DFT results

Crystal  Functional  Remark  Harmonic free energy of adsorption at 10 Pa and 200 °C [eV]  Harmonic free energy of adsorption at 10 Pa and 300 °C [eV]  Harmonic free energy of adsorption at 10 Pa and 400 °C [eV]
adsorbed MoO2F on Mo(110)  optB88-vdW//rev-vdW-DF2  the same calculation in rev-vdW-DF2 missed its lab check on binding energies  -3.87  -3.59  -3.30
adsorbed CH3CCH on Ru(10-11)  optB88-vdW//rev-vdW-DF2  the same calculation in rev-vdW-DF2 missed its lab check on binding energies  -1.86  -1.60  -1.34
adsorbed C2H4 on Ir(111)  RPBE//rev-vdW-DF2  the same calculation in rev-vdW-DF2 missed its lab check on binding energies  0.64  0.89  1.14
CpH(ads) on Rh(211)  optB88-vdW//rev-vdW-DF2  the same calculation in rev-vdW-DF2 missed its lab check on binding energies  -1.35  -1.07  -0.80
C2H2 adsorbed on Si-terminated tetragonal MoSi2(112)  RPBE//rev-vdW-DF2  the same calculation in rev-vdW-DF2 missed its lab check on binding energies  -0.35  -0.08  0.18
CH3Cl on the Si/Ti-terminated C54 TiSi2(131) surface (a < b < c setting)  r2SCAN+rVV10//rev-vdW-DF2  the same calculation in rev-vdW-DF2 missed its lab check on binding energies  0.10  0.32  0.53
cyclo[CH2CH2CH2CH2CH2] adsorbate on the Si-terminated (10-12) surface of TaSi2  optB88-vdW//rev-vdW-DF2  the same calculation in rev-vdW-DF2 missed its lab check on binding energies  0.60  0.83  1.05
adsorbed AlHBr2 on W(110)  RPBE//rev-vdW-DF2  the same calculation in rev-vdW-DF2 missed its lab check on binding energies; some starts fell apart, so it may be short-lived  -0.70  -0.44  -0.18